Task: estimate the PBEsol on rescaled r2SCAN geometries result for Al on one Ru site paired with F displaced from the center of a second, vacant Ru site in Ru [P6₃/mmc] (96 atoms in the defect-free supercell) (remark: the same calculation in r2SCAN missed its lab check on indium's pairs in Cu and Ag; may include binding to the vacancy beside F; the interaction reaches far, so further shells and periodic images may matter).
Answer: binding energy (of the most stable configuration found, positive if they attract) 0.755 eV